crystal, space group, case, functional, result
IrCo7, Fm-3m, "neutral Co vacancy (next to 12 Co), 32-atom cell", HISS, electronic density of states near the Fermi level (within about 0.4 eV) 0.245 states/eV per atom; electron spin polarization in an energy window around EF -34.02 %; max. atomic spin moment ms 2.197 Bohr magnetons
monoclinic In4Al2N3P3, Cm, "V_N^{×} (2-fold site), 36-atom host supercell", SG4, electronic density of states near the Fermi level (within about 0.4 eV) 0.157 states/eV per atom
hexagonal Y6AlTe2, P-62m, -, DFT (PBEsol), electronic density of states near the Fermi level (within about 0.4 eV) 1.313 states/eV per atom
rhombohedral Co4Ga3Sn, R-3m, -, DFT (PBEsol), electronic density of states near the Fermi level (within about 0.4 eV) 0.579 states/eV per atom; electron spin polarization in an energy window around EF 10.58 %; max. atomic spin moment ms 0.595 Bohr magnetons
tetragonal Sc5RuPd4, P4/mmm, "Sc_Ru^{×}, 40-atom host supercell", DFT (r2SCAN), electronic density of states near the Fermi level (within about 0.4 eV) 0.626 states/eV per atom
alpha′-Ag3In, Pm-3m, "Pt substituting for In, 1 in 8", DFT (r2SCAN), electronic density of states near the Fermi level (within about 0.4 eV) 0.284 states/eV per atom
tetragonal WFeIr6, P4/mmm, "V_W^{×}, 32-atom host supercell", DFT (PBEsol), electronic density of states near the Fermi level (within about 0.4 eV) 0.885 states/eV per atom; net magnetic moment of the simulation cell (spin only) 0.000 Bohr magnetons; max. atomic spin moment ms 2.748 Bohr magnetons
cubic PuZn2, Fd-3m, -, TM, electronic density of states near the Fermi level (within about 0.4 eV) 1.670 states/eV per atom; electron spin polarization in an energy window around EF 65.37 %; max. atomic spin moment ms 5.216 Bohr magnetons
cubic Hf6PtSn, Pm-3, -, r²SCAN+SOC, electronic density of states near the Fermi level (within about 0.4 eV) 0.885 states/eV per atom
monoclinic MoPt2, C2/m, -, AM05, electronic density of states near the Fermi level (within about 0.4 eV) 0.600 states/eV per atom
RhSn2, I4/mcm, "Bi substituting for Sn, 1 in 16", mBEEF, electronic density of states near the Fermi level (within about 0.4 eV) 0.381 states/eV per atom
orthorhombic MgCu2O3, Pmmn, -, N12, electronic density of states near the Fermi level (within about 0.4 eV) 0.367 states/eV per atom
tetragonal AgBiSb2Te4, I4/mmm, -, hybrid DFT (HSE06), electronic density of states near the Fermi level (within about 0.4 eV) 0.393 states/eV per atom
orthorhombic Ca2Pd2Si, Fdd2, "Si_Pd^{×}, 30-atom host supercell", HSE12s, electronic density of states near the Fermi level (within about 0.4 eV) 0.277 states/eV per atom
tetragonal Zr3MoRh2, P4/mmm, -, hybrid DFT (HSE06), electronic density of states near the Fermi level (within about 0.4 eV) 0.501 states/eV per atom
hexagonal Zr4ZnC2Bi, P-6m2, "Zr_Bi^{×}, 32-atom host supercell", DFT (r2SCAN), electronic density of states near the Fermi level (within about 0.4 eV) 0.620 states/eV per atom